r2SCAN gives VW in Fd-3m, cubic an E_form of -0.1 eV/atom.
r2SCAN gives Ca2TiSnO6 in P2_1/c, monoclinic an E_form of -3.0 eV/atom.
PBEsol predicts that BaSnS2 in C2/c, monoclinic has an E_form of -1.3 eV/atom.
r2SCAN predicts that LaYCu6Ga4Rh4O24 in P2/m, monoclinic has an E_form of -1.5 eV/atom.